Computed values

DFT-r2SCAN predicts that a (010)-oriented CuSnF₆ surface (P1̄, No. 2) (F termination above 2 F) has a surface energy σ of 0.25 J m-2. r2SCAN+rVV10 with HSE06 band edges predicts that S-site As (AsS) in BiS₂ (C2/m, No. 12) (atomic position 4i: 0.42, 0, 0.47) has a FWHM at 300 K of the luminescence from electron capture by a centre of charge 0 of 0.35 eV. r2SCAN with HSE06 band edges gives Te-site F (FTe) in CoGeTe (Pbca, No. 61) (at the allowed chemical potentials that minimize its formation energy) a formation energy (EF = Eg/2) of 2.25 eV. DFT-HSE06 gives the (001) surface of Na2BeGeO4 (P21/c) (ending in O over Be, from the bulk band edges) a CBM depth below vacuum of 1.47 eV. DFT-HSE06 predicts that a (100)-oriented tetragonal ZrOS surface (P4/nmm, No. 129) (ZrOS termination above ZrOS, from the bulk band edges) has an ionisation energy of 6.42 eV. DFT-r2SCAN predicts that dilute-limit Al incorporation in CuAu-type NiPt (remark: it replaces Ni; with a chemical potential of -0.16 eV for the replaced atom) has a solution enthalpy referenced to the pure solute element of -2.38 eV. DFT-HSE06 predicts that the S self-interstitial (Sᵢ) in ZnSc₂S₄ thiospinel has an E(2+/+) - E_VBM of 0.37 eV, an E_CBM - E(2+/+) of 1.20 eV, an E(+/0) - E_VBM of 0.40 eV and a donor ionization energy (+/0) of 1.17 eV. r2SCAN with HSE06 band edges gives Ba-site K (KBa) in BaY₂Si₂O₇F₂ (P1̄, No. 2) (remark: further charges may be stable) a FWHM at 300 K of the luminescence from electron capture by a centre of charge 0 of 0.73 eV.